* parallel bilayer of BN in Ab Ab stacking, under a vertical pressure of 4 GPa, sites lettered from the bottom, anions in capitals: rev-vdW-DF2 (remark: not checked against measurements; sensitive to the choice of valence shells) energy (enthalpy) relative to Ab Bc stacking 60.91 meV per unit cell, interlayer separation measured between the facing planes of atoms 3.277 angstrom